At the transition-state theory on rev-vdW-DF2//r2SCAN+rVV10 (no better than guessing on published processes) level, the initial uptake of (1-ethyl-1,4-cyclohexadiene)(ethylbenzene)ruthenium after the inhibitor butylphosphonic acid (100 Pa; a layer with a one-molecule gap in each cell wherever it stays, which leaves SiOCH with none) on bare Ru(0001) versus methylated amorphous SiO2 (a model of SiOCH), with 2.8 Si-CH3 and 1.4 OH per nm² (precursor at 10 Pa) (remark: this method missed its lab check on sticking probabilities; first steps on ideal surfaces, not a film's selectivity; one patch of a glass that a learned potential made; the limits are for a further step that takes 1 s or no time; the slab may have a lower form; this approach missed its lab check on selectivity; uptake on Ru(0001) may be too low; uptake on SiOCH may be too low) shows a lower limit of log_10[R_uptake(Ru(0001))/R_uptake(SiOCH)] at 150 °C of -41.7, a lower limit of log_10[R_uptake(Ru(0001))/R_uptake(SiOCH)] at 250 °C of -33.3, an upper limit of log10 of the uptake rate on Ru(0001) over that on SiOCH at 150 °C of -39.2 and an upper limit of log10 of the uptake rate on Ru(0001) over that on SiOCH at 250 °C of -28.7.